Computed values

RbScO2 (space group #194) / DFT-r2SCAN (remark: without LO-TO splitting) / highest phonon wavenumber at q = 0 (without LO–TO splitting) 601 cm-1
Mo3Cr (space group #71) / RPA@r²SCAN / formation energy 0.07 eV/atom
ZnCd2Se3 (space group #156) / DFT-PBEsol / volume per atom 26.1 Å³/atom
HfMoNiSi2 (space group I-4m2) / DFT-r2SCAN / volume per atom 15.0 Å³/atom
PdNiSi4 (space group R-3m) / DFT-PBEsol (remark: without LO-TO splitting) / highest phonon wavenumber at q = 0 (without LO–TO splitting) 354 cm-1
ordered Ga0.25Al0.75P0.75As0.25 (space group #6) / evGW0@r²SCAN / computed lowest direct band-gap energy E_dir 2.568 eV
Ni3In2Au (space group #191) / MACE-MPA-0 (machine-learned potential) / c44 35.38 GPa / ν_VRH 0.330 / vL (polycrystal) 4.007 km s⁻¹ / vt (polycrystal) 2.020 km s⁻¹ / θD from the mean sound velocity 261.1 K
ordered In0.5Ga0.5P (space group #156), -1.5% uniaxial deformation along [1-100] / DSH / computed lowest direct band-gap energy E_dir 1.522 eV; vs observed: unstrained In0.5Ga0.5P (alloy, F-43m): band gap = 1.92 eV (298 K, totally disordered alloy, near 1:1 Ga:In)
Ti3Co2Ir3 (space group P-62m), -2.4% uniaxial strain along [0001] / CHGNet 0.3.0 (machine-learned potential) (remark: without LO-TO splitting) / highest phonon wavenumber at q = 0 (without LO–TO splitting) 243 cm-1
MgTi3C (space group #221) / DFT-HSE06 / electronic DOS in a window of about ±0.2 eV centered on the Fermi energy 0.425 states/eV per atom
Zn4SnSe5 (space group I4/mmm) / DFT-r2SCAN (remark: without LO-TO splitting) / highest phonon wavenumber at q = 0 (without LO–TO splitting) 191 cm-1
ordered SnBeS0.5Se1.5 (space group #156) / DFT-PBEsol / volume per atom 23.2 Å³/atom